{"compound": "HCOOH adsorbed on Ir(100)", "method": "rev-vdW-DF2", "remark": "this method missed its lab check on binding energies", "harmonic free energy of adsorption at 10 Pa (200 °C) [eV]": 0.35, "harmonic free energy of adsorption at 10 Pa (300 °C) [eV]": 0.60, "harmonic free energy of adsorption at 10 Pa (400 °C) [eV]": 0.84}